Simulation summary

fcc Cu Σ9 (221)[1-10] symmetrical tilt grain boundary with Y impurity (substituting on the most open Cu site, one solute atom per 0.77 nm²) was studied in r2SCAN (remark: this method missed its lab check), where its segregation energy ΔE_seg from a bulk Cu substitutional site (negative if bound) equals -1.32 eV.